LiLuSSe (C2/m) | PET-OMat-S+D3(BJ) (machine-learned potential) | lowest zone-centre optic mode frequency (negative when imaginary) 64.84 cm^-1
1T-hafnium disulphide (P-3m1) | DFT-LDA | electron band mass 0.56 m_e